First-principles data

formula, symmetry, theory, result
Hf1 Pt3 S8, P-3m1, r2SCAN+D3(BJ), lowest Γ-point phonon frequency excluding acoustic modes (imaginary reported as negative) 21.55 cm⁻¹
Rb2SeI4, I4/mmm, hybrid DFT (HSE06), calculated lowest direct bandgap 2.605 eV; directional harmonic mean hole mass ⟨1/m_h*⟩⁻¹ 3.953 mₑ; Voigt–Reuss–Hill shear modulus 4.06 GPa; Hill-averaged Young's modulus 10.27 GPa; elastic constant C11 15.14 GPa; elastic constant C12 3.26 GPa
O6 Pt1 Sr2 Te1, C2/m, PET-OMAD-S (machine-learned potential), bulk elastic modulus 118 GPa
Ge1 Nb1 Si1 W1, Pmm2, PET-OMAD-S (machine-learned potential), ΔH_f -0.19 eV/atom